{"compound": "peroxide state of self-trapped holes (charge +2) in amorphous Ga-Zn oxide with cation ratio Ga:Zn = 2:1", "system": "on atoms within a few Å of an O site at the VBM, initial O–Zn bond lengths 1.81, 1.84 and 1.91 Å", "method": "hybrid DFT (HSE06)", "remark": "a learned potential made the glass; not checked against measurements, and a related check on crystals missed; a single hole may be bound too weakly; one site in one model", "effective electron correlation energy (U) [eV]": -0.65}
{"compound": "gas-phase dissociative ionization e⁻ + Ru(dmbd) → Ru + dmbd⁺ + 2 e⁻", "system": "dmbd: 2,3-dimethylbutadiene", "method": "PBE0-D3(BJ)//ωB97X-D3(BJ)", "remark": "not checked against measurements; an atom's spin-orbit lowering may be too small", "thermodynamic threshold energy at 0 K [eV]": 10.60}